{"compound": "As1 Ba1 Sb2", "space_group": "C2/m, monoclinic", "method": "r²SCAN+rVV10", "C46 [GPa]": -2.1}
{"compound": "Ba2 Ni1 Sn6", "space_group": "P-3m1, trigonal", "method": "r2SCAN", "C11 [GPa]": 46.2, "C12 [GPa]": 16.8, "C13 [GPa]": 22.4, "C33 [GPa]": 90.3, "C44 [GPa]": 21.2, "C14 [GPa]": 1.1}
{"compound": "Li3AlMo2O6(AsO4)2", "space_group": "P-1", "method": "r2SCAN", "C44 [GPa]": 55.1, "C55 [GPa]": 42.2, "C66 [GPa]": 36.1, "C14 [GPa]": 14.2, "C15 [GPa]": 6.3, "C16 [GPa]": -18.4}
{"compound": "In5 Mg1 Pd6", "space_group": "Cmmm, orthorhombic", "method": "r2SCAN", "C11 [GPa]": 198, "C12 [GPa]": 71.9, "C13 [GPa]": 117, "C22 [GPa]": 197, "C23 [GPa]": 118, "C33 [GPa]": 154}
{"compound": "B3 H8 Na1", "space_group": "Pmn2_1, orthorhombic", "method": "r²SCAN+rVV10", "C44 [GPa]": 10.8, "C55 [GPa]": 11.7, "C66 [GPa]": 11.5}
{"compound": "C12H10O2", "space_group": "P-1, triclinic", "method": "r²SCAN+rVV10", "C24 [GPa]": 0.6, "C25 [GPa]": 2.8, "C26 [GPa]": -0.9, "C34 [GPa]": 5.4, "C35 [GPa]": 0.2, "C36 [GPa]": -0.5}
{"compound": "Mn3Ga4", "space_group": "C2/m", "method": "r2SCAN", "C46 [GPa]": -7.4}
{"compound": "Al2 Bi2 Fe2 O9", "space_group": "Pbam, orthorhombic", "method": "r²SCAN+U", "C11 [GPa]": 143, "C12 [GPa]": 85.4, "C13 [GPa]": 66.4, "C22 [GPa]": 175, "C23 [GPa]": 72.0, "C33 [GPa]": 214}
{"compound": "Ti1 V5", "space_group": "P-1, triclinic", "method": "r2SCAN", "C44 [GPa]": 59.2, "C55 [GPa]": 64.7, "C66 [GPa]": 50.7, "C14 [GPa]": -2.2, "C15 [GPa]": 1.3, "C16 [GPa]": -12.5}
{"compound": "Cu5Au4Zn", "space_group": "C2/m", "method": "r2SCAN", "C46 [GPa]": 8.0}
{"compound": "Au3Sn2Bi2", "space_group": "C2/m", "method": "r²SCAN+rVV10", "C11 [GPa]": 87.9, "C12 [GPa]": 49.5, "C13 [GPa]": 61.9, "C22 [GPa]": 99.5, "C23 [GPa]": 54.9, "C33 [GPa]": 126}
{"compound": "C8H6N6O5", "space_group": "P-1, triclinic", "method": "r²SCAN+rVV10", "C44 [GPa]": 8.5, "C55 [GPa]": 6.2, "C66 [GPa]": 3.4, "C14 [GPa]": -0.4, "C15 [GPa]": -0.6, "C16 [GPa]": 0.0}
{"compound": "Y2MgCoO6", "space_group": "P21/c", "method": "r²SCAN+U", "C11 [GPa]": 291, "C12 [GPa]": 140, "C13 [GPa]": 117, "C22 [GPa]": 268, "C23 [GPa]": 121, "C33 [GPa]": 303}
{"compound": "Bi2 La1 S6 Sr1", "space_group": "P2_1/c, monoclinic", "method": "r²SCAN+rVV10", "C11 [GPa]": 84.8, "C12 [GPa]": 24.9, "C13 [GPa]": 44.0, "C22 [GPa]": 88.7, "C23 [GPa]": 44.6, "C33 [GPa]": 80.4}
{"compound": "In4 Se4 Sn1", "space_group": "Pa-3, cubic", "method": "r²SCAN+rVV10", "C11 [GPa]": 44.5, "C12 [GPa]": 22.8, "C44 [GPa]": 20.4}
{"compound": "CaIrSn", "space_group": "Pnma", "method": "r2SCAN", "C11 [GPa]": 121, "C12 [GPa]": 67.4, "C13 [GPa]": 73.4, "C22 [GPa]": 142, "C23 [GPa]": 100, "C33 [GPa]": 159}